r2SCAN with a full core hole predicts that an O atom (neighbours Ga at 1.86 Å (which has 4 O), Zn at 1.92 Å (3 O), In at 2.21 Å (5 O)) in amorphous InGaZnO4 of low density (4.75 g/cm³) (defect-free, quenched sample 8, 1 eV broadening, energy scale calibrated to ZnO's measured peak) (remark: not checked against measurements; a learned potential made the glass) has a peak cross-section of the O K-edge absorption (1st of 4 peaks) of 1.27 Mb, a peak cross-section of the O K-edge absorption (2nd of 4 peaks) of 0.66 Mb, a peak cross-section of the O K-edge absorption (3rd of 4 peaks) of 0.45 Mb and a peak cross-section of the O K-edge absorption (4th of 4 peaks) of 0.45 Mb.